[optB88-vdW] ordered Mg0.75Zn0.25S [P-43m]: formation energy referenced to the F-43m phases of ZnS and MgS = 8.060 meV atom⁻¹